Q: What does optB88-vdW//r2SCAN+rVV10 give for the reaction O-[C4H12NSi]* + Ta(NMe2)5 → O-Ta(NMe2)4* + [C4H12NSi]NMe2 (Ta(NMe2)5 = pentakis(dimethylamido)tantalum) at a full inhibitor layer of bis(dimethylamino)dimethylsilane (bound by SiMe2(NMe2)2 + H* → SiC4H12N* + C2H7N; 2.1 per nm²) on amorphous SiO2 with 4.1 OH per 100 Å² of surface (1.45 nm² surface unit cell) (remark: not checked against measurements; one patch of a glass that a learned potential made; the slab has a lower form)?
A: The reaction energy (from the separated reactants to the adsorbed products) is 0.89 eV and the reaction energy (from the separated reactants to the separated products) is 0.19 eV.